At the PBEsol level, the (11-20) surface of Sr2AgO2Br (R-3m) (4.0 Å film) shows a surface energy per unit area of 0.58 J/m2. At the SevenNet-0 (machine-learned potential) level, a WSi$_{2}$C$_{3}$(010) slab (Imm2) (d$_{slab}$ = 9.6 Å) shows a surface energy per unit area of 1.64 J/m2. At the PBEsol level, the (10-10) surface of Sr5Mg (R32) (8.1 Å film) shows a surface energy per unit area of 0.38 J/m2. According to SevenNet-l3i5 (machine-learned potential), a Co$_{2}$Cu$_{3}$Al$_{2}$(11$\bar{2}$0) slab (R3m) (d$_{slab}$ = 3.9 Å) has a surface energy per unit area of 1.58 J/m2.